DFT results

MgCd3Zn3O7 in Cm, +0.8% uniaxial strain along [001] | DFT-PBE | lattice parameter a: 14.86 angstrom | lattice parameter b: 3.393 angstrom | c lattice constant: 8.472 angstrom | crystallographic density D<sub>x</sub>: 5.603 g/cm3 | avg. NN distance r<sub>NN</sub>: 2.061 angstrom | shortest bond length from Zn to its first coordination sphere: 1.992 angstrom
ordered Ge<sub>1.5</sub>Si<sub>1.5</sub>N<sub>4</sub> in Pm, No. 6, (100)-plane biaxial strain: -1.2% | DFT-PBE | lattice parameter a: 7.942 angstrom | lattice parameter b: 2.989 angstrom | c lattice constant: 7.809 angstrom | crystallographic density D<sub>x</sub>: 4.244 g/cm3 | avg. NN distance r<sub>NN</sub>: 1.772 angstrom | shortest bond length from Si to its first coordination sphere: 1.739 angstrom